Calculated properties

Task: estimate the GGA-PBEsol result for Sn at the Σ3 (111)[1-10] symmetric tilt grain boundary in fcc Rh (one solute atom per 0.75 nm²) (remark: only its sign in r2SCAN was checked against measurements).
Answer: Rice-Wang strengthening energy per solute atom (positive = strengthening, negative = embrittling), solute in its most stable site on either fracture surface -1.41 eV

Q: What does PBEsol on HSE06 geometries give for a complex of manganese replacing gallium and a missing nitrogen atom in alpha-gallium mononitride (charge 0, spin 5/2, about Cs symmetry, nucleus: Ga with 4 N at 1.91 to 1.96 Å, 3.19 Å from the atom with the most spin, mean of 2 alike) (remark: the isotropic part lacks core polarization)?
A: The gallium-69 contact hyperfine constant is 11.0 MHz and the ⁶⁹Ga anisotropic hyperfine parameter b (A∥ = a + 2b) is 0.80 MHz.

Q: What does HSE give for a complex of gallium replacing aluminum and hafnium replacing aluminum in 2H-aluminium nitride (charge 0, spin 1/2, about C1 symmetry, nucleus: Al with 4 N at 1.87 to 1.90 Å, 5.34 Å from the atom with the most spin)?
A: The quadrupole coupling constant CQ(²⁷Al) is 2.32 MHz, the electric field gradient asymmetry parameter is 0.67, the net spin within the atom's Voronoi cell is 0.007 electrons, the local s-channel spin population (PAW-sphere projection) is 0.003 electrons, the Np↑ − Np↓ in the atom's PAW sphere is 0.002 electrons and the atomic d spin population ρd (PAW sphere) is 0.001 electrons.

Task: estimate the HSE06 ΔSCF result for an O atom (bonded to 1 Si at 1.59 Å and 1 Hf at 2.08 Å with an angle of 143°; 3.4 Å from the defect's centre; 1.0 Å into the amorphous HfO2 from the interface) at a Si dangling bond (backed by two Si and one O) with P in place of the Si (charge -2; 0.4 Å into the Si from the interface) in a stack of HfO2/Si(001) interface (remark: atoms' shifts narrowly missed their lab check; one small model of the interface; includes a wider rearrangement of the stack).
Answer: ΔEB(O 1s) referenced to the average line position inside the a-HfO2 layer without the defect -0.96 eV

Q: What does DD-PBE0 on HSE06 geometries give for tungsten replacing gallium in zinc-blende gallium monoarsenide (charge 0, spin 1/2, about D2d symmetry, nucleus: As with 4 Ga at 2.45 to 2.46 Å, 6.17 Å from the atom with the most spin, mean of 4 alike) (remark: the ground state is unsure)?
A: The CQ(⁷⁵As) is 6.30 MHz and the net spin within the atom's Voronoi cell is 0.005 electrons.

Q: What does RPBE give for Hf on Fe's site in bcc Fe (Im-3m) (remark: this method missed its lab check)?
A: The relaxation volume ΔV_rel is 10.5 Å3, the formation energy sensitivity to equibiaxial tensile strain in the (110) plane, ∂E_form/∂ε is -129 meV/% and the formation energy change per unit tensile strain under [100] uniaxial stress is -34 meV/%.

Task: estimate the r2SCAN+rVV10 result for a perovskite CaTiO3 supercell of 8 formula units with 2 Ca replaced by Na and 1 O removed (lowest arrangement found, stress-free, space group P1, pseudocubic axes a ≤ b ≤ c) (remark: not checked against measurements).
Answer: unit-cell edge length a 3.792 Å, b lattice parameter 3.809 Å, length of lattice vector c 3.837 Å and Vf.u. 55.41 Å3

Task: estimate the HSE result for cadmium replacing tungsten in tungstia (WO3) (P21/c) (remark: a charge may not be stable).
Answer: E_ZPL (electron capture, initial charge +1) 1.72 eV and lattice reorganization energy λ (e⁻ capture, initial q = +1) 1.50 eV

Q: What does rev-vdW-DF2 give for adsorbed CH2CH on the Al-terminated ZrAl3(110) slab in the D0₂₃ structure?
A: The shortest C–Al bond length between adsorbate and surface is 2.02 Å, the largest C-H bond length inside the adsorbate is 1.10 Å and the C-C bond length of the adsorbed species is 1.39 Å.

Q: What does r2SCAN+rVV10//rev-vdW-DF2 give for the reaction SiH3CH3* → SiH2CH3* + H* on Si-terminated C54-TiSi2(111) precovered with 1.7 C6H6 per nm² (1.82 nm² cell) (remark: the same calculation in rev-vdW-DF2 missed its lab check on clean surfaces' barriers)?
A: The reverse barrier referenced to the products adsorbed separately is 0.42 eV.

Task: estimate the r²SCAN result for an O atom (bonded to 1 In and 2 Zn; 2.68 Å from the defect) at an O vacancy holding one H (charge -1; as H on metal; the missing O was bonded to 2 In and 2 Zn; nearest metals In at 1.7 Å, In at 2.1 Å, Zn at 2.3 Å, Zn at 2.3 Å and In at 3.2 Å) in amorphous In-Ga-Zn oxide (In:Ga:Zn = 4:2:3) (remark: such values missed their lab check; a learned potential made the glass; metals trap two of the electrons, and in HSE06 such forms are almost never as stable as charge +1).
Answer: C_Q(¹⁷O) 4.49 MHz and quadrupolar asymmetry parameter ηQ 0.14

Q: What does r²SCAN give for Mo at the Ir Σ3 (111)[1-10] symmetric tilt GB (fcc) (substituting for Ir 2.2 Å from the boundary plane, one solute atom per 0.77 nm²) (remark: this method missed its lab check)?
A: The segregation energy relative to a substitutional site in bulk Ir (negative = favorable segregation) is -0.08 eV.

Task: estimate the r2SCAN ΔSCF on r2SCAN+rVV10 geometries result for a C atom (bonded to 3 H and Al; one of 3 alike) of intact adsorbed AlMe3 on hydroxylated anatase TiO2(001), with 4.7 terminal OH per nm² (coverage 0.78 per nm²) (remark: its lab check passed, but had no case like this; the real surface's full reconstruction is left out; at best metastable, as a reacted form is lower).
Answer: C 1s core ionization energy (relative to the vacuum level of the surface with no adsorbate, calibrated using one experimental peak) 288.05 eV

Q: What does harmonic transition-state theory on r2SCAN+rVV10//rev-vdW-DF2 give for the dissociation of adsorbed SiH3Cl into adsorbed SiH3 and Cl on Co/Si-terminated CoSi(100) at a preadsorbed Si coverage of 13.7 nm⁻² (1.17 nm² cell) (remark: the same calculation in rev-vdW-DF2 missed its lab check on clean surfaces' barriers; the slab's lower magnetic state isn't used)?
A: The base-10 logarithm of the forward reaction rate constant in s⁻¹ at 200 °C is 3.7, the base-10 logarithm of the forward reaction rate constant in s⁻¹ at 300 °C is 5.1, the base-10 logarithm of the forward reaction rate constant in s⁻¹ at 400 °C is 6.0, the log10 of the reverse rate coefficient in s⁻¹ per surface site at 300 °C, for unit coverages of the reacting species is -4.5 and the common logarithm of the reaction probability per molecule striking the surface from the gas at 300 °C is -7.1.

Task: estimate the HISS result for N-decorated O vacancy near the interface of amorphous SiO2 on amorphous InGaZnO4 (0.3 Å into the amorphous SiO2 from interface 1) (remark: one site in one model; the passivant doesn't stay bonded at the defect; includes a wider rearrangement of the stack; an unsure charge correction; its depth differs with its charge; the same calculation in HSE06 missed its lab check).
Answer: Fermi level above the amorphous InGaZnO4 VBM at which charge states +5 and +1 have equal formation energy 2.21 eV

Task: estimate the r2SCAN+rVV10 result for Sb5 adsorbed on single-layer 1T-PtSe2 (lowest flat-lying form) (remark: the flat form isn't level).
Answer: minimum intra-cluster Sb-Sb bond length 2.72 Å, minimum distance to surface Se atoms 2.99 Å, Bader net charge on the supported cluster (positive = electron-deficient) 0.25 e, net Hirshfeld spin moment of the cluster 0.5 μ_B and cluster–substrate binding energy excluding the relaxation of the detached cluster (positive = bound) 1.18 eV

Task: estimate the r²SCAN result for a complex of lanthanum replacing zirconium and tantalum replacing zirconium in m-zirconium(IV) oxide (charge 0, atom: O with 1 Ta at 1.94 Å, 1 Zr at 2.12 Å and 1 La at 2.45 Å, 1.9 Å from the defect).
Answer: ground-state Bader charge of O -1.24 e and Δq_Bader(O) relative to the pristine bulk 0.06 e

Task: estimate the B3LYP-D4/C-PCM with no outer waters result for aqueous [Ce(C2H5NO2)2(OH)2(H2O)4]²⁺ (dodecahedral, singlet, ligand bound by 2 carboxyl O, protonated at amine N ×2; ligand, in any protonation state: glycinate).
Answer: maximum harmonic vibrational wavenumber 3824 cm-1

Q: What does r2SCAN on HSE06 geometries give for a complex of a silicon-on-carbon antisite defect and a silicon-on-carbon antisite defect in 4H-carborundum (4H polytype, charge +1, spin 1/2, on the hexagonal site of C and the hexagonal site of C, about Cs symmetry, nucleus: Si with 4 C at 1.85 to 1.90 Å, 3.72 Å from the atom with the most spin, mean of 2 alike) (remark: the isotropic part lacks core polarization)?
A: The Si-29 contact hyperfine constant is -5.76 MHz and the anisotropic part b of the silicon-29 hyperfine interaction (where A∥ = a + 2b) is -1.01 MHz.

Task: estimate the r²SCAN result for a complex of arsenic replacing tellurium and phosphorus replacing tellurium in zinc-blende cadmium(II) telluride (F-43m) (charge +2, C1 symmetry, local vibrational mode: the 3rd highest of 5 found about its light atoms) (remark: the defect has a further local mode, which wasn't calculated).
Answer: proportion of the vibrational mode's kinetic energy localised on the phosphorus of the defect 0.86, kinetic energy fraction of the mode localized on the larger contributor of the 2 Cd neighbors at 2.59 Å from the defect P 0.04, fraction of the mode's kinetic energy on a Cd atom 2.59 Å from the defect's P atom (smaller fraction of 2 such atoms) 0.04, squared amplitude of the normalised mass-weighted eigenvector on one As atom at a distance of 2.33 Å from the defect P 0.04 and angle between ⟨110⟩ and the displacement of the defect P atom 15 degrees

Task: estimate the optB88-vdW//rev-vdW-DF2 result for the reaction MoCp2Cl2* + O* → MoCpCl2* + cyclo[CH(O)CHCHCHCH]* on Mo(110) precovered with 9.1 O per nm² (1.75 nm² cell) (remark: the same calculation in rev-vdW-DF2 missed its lab check on clean surfaces' barriers; the barrier may be far too high, as the path may not begin at the reactant's lowest pose; only an estimate, as no saddle converged).
Answer: E_act vs. separately adsorbed reactants 1.08 eV

Q: What does r²SCAN give for an O atom (bonded to 2 In, 1 Ga and 1 Zn; 3.95 Å from the defect) at an O vacancy holding one H (charge -1; as H on metal; the missing O was bonded to 2 In and 1 Ga; nearest metals In at 1.9 Å, In at 2.1 Å, Ga at 2.4 Å, Ga at 3.3 Å and Ga at 3.4 Å) in a-In–Ga–Zn–O with cation ratio In:Ga:Zn = 3:2:1 (remark: not checked against measurements; a learned potential made the glass; it may ionize in a larger cell; metals trap two of the electrons, and in HSE06 such forms are almost never as stable as charge +1; without the cell's charged background, about 0.2 eV higher per unit of positive charge; with the core hole its sign may differ)?
A: The O 1s binding energy shift in the initial-state approximation, relative to the O mean in the pristine film is 0.28 eV and the initial-state ΔBE(O 1s) vs. the same atom without the defect is -0.04 eV.

Q: What does r2SCAN with semicore states give for a Ga atom (bonded to 4 O at 1.80 to 1.90 Å) in a-In–Ga–Zn–O with cation ratio In:Ga:Zn = 5:1:3 (defect-free, quenched sample 6) (remark: such values missed their lab check; a learned potential made the glass)?
A: The C_Q(⁷¹Ga) is -21.9 MHz.

Q: What does HSE06 on r2SCAN geometries give for an O atom (bonded to 3 Ga; 3.10 Å from the defect) at an O vacancy (charge +2; the missing O was bonded to 1 In and 2 Ga; nearest metals Ga at 2.1 Å, Ga at 2.4 Å, Ga at 2.8 Å, In at 3.2 Å and Ga at 3.4 Å) in amorphous indium-gallium oxide (1:2 In:Ga) (remark: such values missed their lab check; a learned potential made the glass; includes a lasting rearrangement of the glass)?
A: The C_Q(¹⁷O) is 6.38 MHz.

Task: estimate the result of a collision-limit estimate on r2SCAN-D4//PBE0-D3(BJ) for the gas-phase reaction [Ga(CF3)3]2 → 2 Ga(CF3)3 (remark: not checked against measurements).
Answer: upper bound on log10(k∞/s⁻¹) at 200 °C 9.2, upper bound on log10(k∞/s⁻¹) at 300 °C 10.9 and upper bound on log10(k∞/s⁻¹) at 400 °C 12.2

Task: estimate the r2SCAN+rVV10//rev-vdW-DF2 result for the surface reaction of adsorbed Si2H6 with adsorbed F, giving adsorbed SiH3SiH2 and HF, on Si-terminated tetragonal MoSi2(112) carrying 14.5 pre-adsorbed F per nm² (1.24 nm² cell) (remark: not checked against measurements; the surface itself rearranges; the layer rearranges into a lower form than its reference; an adsorbed state may be short-lived; the layer rearranges into a higher form than its reference, and a lower one may exist; the layer has a lower arrangement that the search missed; may include a further rebuilding of the surface).
Answer: ΔE of reaction with adsorbates at infinite separation 1.55 eV

Q: What does r²SCAN give for an O atom (bonded to 1 In and 3 Zn; 2.51 Å from the defect) at an O vacancy with one H 2.5 Å away (charge -1; as H on metal; the missing O was bonded to 2 In and 2 Zn; the metals nearest to the vacant site are In at 1.6 Å, In at 1.9 Å, In at 2.5 Å, Zn at 2.5 Å and Zn at 2.8 Å) in a-In–Ga–Zn–O with cation ratio In:Ga:Zn = 5:1:6 (remark: not checked against measurements; a learned potential made the glass; it may ionize in a larger cell; metals trap two of the electrons, and in HSE06 such forms are almost never as stable as charge +1; includes a lasting rearrangement of the glass; without the cell's charged background, about 0.2 eV higher per unit of positive charge; with the core hole its sign may differ)?
A: The O 1s binding energy shift in the initial-state approximation, relative to the O mean in the pristine film is -0.29 eV and the initial-state ΔBE(O 1s) vs. the same atom without the defect is -0.02 eV.

Q: What does binary-encounter-Bethe (BEB) theory on G0W0 levels//ωB97X-D3(BJ) give for gaseous chd (name: 1,3-cyclohexadiene) (remark: not checked against measurements)?
A: The σ_ion (total, electron impact, 70 eV) is 15.4 Å², the σ_ion (total, electron impact, 100 eV) is 14.9 Å², the σ_ion (total, electron impact, 200 eV) is 11.7 Å², the σ_ion (total, electron impact, 500 eV) is 6.78 Å² and the σ_ion (total, electron impact, 1000 eV) is 4.09 Å².

Q: What does harmonic transition-state theory on rev-vdW-DF2 give for the reaction Mo(C6H6)2* → Mo(cyclo[CCHCHCHCHCH])(C6H6)* + H* on Mo/N-terminated β-Mo2N(001) (remark: this method missed its lab check on barriers; an adsorbed state has a lower form, perhaps behind a barrier)?
A: The base-10 logarithm of the forward reaction rate constant in s⁻¹ at 200 °C is 11.1, the base-10 logarithm of the forward reaction rate constant in s⁻¹ at 300 °C is 11.5 and the base-10 logarithm of the forward reaction rate constant in s⁻¹ at 400 °C is 11.8.

Task: estimate the rev-vdW-DF2//r2SCAN+rVV10 result for the reaction O-SiH2(NHtBu)* + H2O → O-SiH2(OH)* + tBuNH2 (co-reactant's ligand exchange; following O-H* + SiH2(NHtBu)2 → O-SiH2(NHtBu)* + tBuNH2; the grafted Si is bonded to two O of the surface) on hydroxylated m-HfO2(-111) (2.3 terminal OH nm⁻², 2.3 bridging OH nm⁻²) (1.31 nm² cell) (remark: not checked against measurements).
Answer: adsorption energy before reaction, E(adsorbed) − E(separated) -1.22 eV and energy of reaction from isolated reactants to isolated products, at the best site identified -0.51 eV

Q: What does RPBE on r2SCAN geometries give for Sn_Ru in a-Ru80P20 (mean over sites) (remark: not checked against measurements; a learned potential made the glass)?
A: The ΔE_sub, reference: bulk Sn, bulk Ru is 0.11 eV.

Q: What does HSE give for carbon in an interstitial position in ordered GeSe0.25S0.75 (P-1) (an ordered alloy) (remark: a lower state may be missing; a charge may not be stable; this method missed its lab check)?
A: The (+2/+1) charge transition level above the VBM is 0.38 eV, the (+2/+1) charge transition level below the CBM is 1.26 eV, the (+1/0) charge transition level above the VBM is 0.41 eV and the (+1/0) charge transition level below the CBM is 1.23 eV.